crystal, space group, case, theory, remark, result
Sc₃PdNi₂(110) surface, P4/mmm, 4.5 Å film, r²SCAN, -, N(E) within ~0.2 eV of EF 0.729 states/eV per atom
Ag₃Cu, -, "(0001)-oriented film, about 9 Å thick, with Au for the outermost Ag", r²SCAN, -, N(E) within ~0.2 eV of EF 0.214 states/eV per atom
PtCu(110) surface, Pmc2₁, 4.5 Å film, HSE, doubtful, N(E) within ~0.2 eV of EF 0.317 states/eV per atom
RuIr₃(110) surface, P4/mmm, 7.6 Å film, r2SCAN+SOC, -, N(E) within ~0.2 eV of EF 1.299 states/eV per atom
PdNiCu₂(11-20) surface, R-3m, 3.9 Å film, AM05, -, N(E) within ~0.2 eV of EF 0.970 states/eV per atom; near-EF spin polarization -45.91 %; highest spin moment of any atom 0.657 Bohr magnetons
Zr3N, R-3c, "(10-10) surface, 8.1 Å film", HSE, -, N(E) within ~0.2 eV of EF 0.547 states/eV per atom
TiTa₅W₆(001) surface, Immm, 13.6 Å film, GGA-PBEsol, -, N(E) within ~0.2 eV of EF 0.946 states/eV per atom
Ba4AsSe2, Cmcm, "(010) surface, 15.1 Å film", GGA-PBEsol, doubtful, N(E) within ~0.2 eV of EF 0.604 states/eV per atom
TiTa₄W₅(110) surface, P4/mmm, 9.0 Å film, r²SCAN, -, N(E) within ~0.2 eV of EF 0.908 states/eV per atom
Sc₂Cu₂Sn(101) surface, P4/mbm, 7.8 Å film, HSE, -, N(E) within ~0.2 eV of EF 0.391 states/eV per atom
SrIrSi(100) surface, P4/nmm, 8.2 Å film, r²SCAN, -, N(E) within ~0.2 eV of EF 0.544 states/eV per atom
Ti₅Ni₃(110) surface, P4/mmm, 6.3 Å film, GGA-PBEsol, -, N(E) within ~0.2 eV of EF 1.543 states/eV per atom
SrFeN₂(110) surface, P2₁/c, 8.8 Å film, DFT-LDA, -, N(E) within ~0.2 eV of EF 0.635 states/eV per atom
CoCrO₄(110) surface, Cmcm, 13.4 Å film, GGA-PBEsol, -, N(E) within ~0.2 eV of EF 0.591 states/eV per atom; near-EF spin polarization 7.81 %
MgZr2Au3, -, "(101) film, about 12 Å thick ({301} on the underlying tetragonal axes), with Hg for the outermost Au", vdW-DF-C09, -, N(E) within ~0.2 eV of EF 0.805 states/eV per atom
Y₂Ni₆B, -, "(111)-oriented film, about 9 Å thick (on the ordered crystal's own axes), with La for the outermost Y", r²SCAN, -, N(E) within ~0.2 eV of EF 0.547 states/eV per atom
BiSb₃Te₆, Imm2, -, AM05, -, N(E) within ~0.2 eV of EF 0.655 states/eV per atom
Sc₃GeTe₂(001) surface, Fddd, 12.0 Å film, r²SCAN, -, N(E) within ~0.2 eV of EF 0.604 states/eV per atom
NbMoSi, P-62m, -, HSE, -, N(E) within ~0.2 eV of EF 0.275 states/eV per atom
Ca2Mg4Zn, R-3m, -, DFT-LDA, -, N(E) within ~0.2 eV of EF 0.502 states/eV per atom
NiO₂F(110) surface, C222₁, 7.9 Å film, HSE, "doubtful: the run may have ended in a false, metastable or unconverged electronic or spin state", N(E) within ~0.2 eV of EF 0.281 states/eV per atom; near-EF spin polarization -62.30 %
Fe₃Ir, -, "(100)-oriented film, about 8 Å thick ({0001} on the underlying hexagonal axes)", DFT-LDA, doubtful, N(E) within ~0.2 eV of EF 1.198 states/eV per atom; near-EF spin polarization -19.49 %; highest spin moment of any atom 2.136 Bohr magnetons
Sr₄CaZn, P4/mmm, -, HSE, -, N(E) within ~0.2 eV of EF 0.928 states/eV per atom
La₃W₂N₆(101) surface, I4/mmm, 7.8 Å film, rev-vdW-DF2, -, N(E) within ~0.2 eV of EF 0.271 states/eV per atom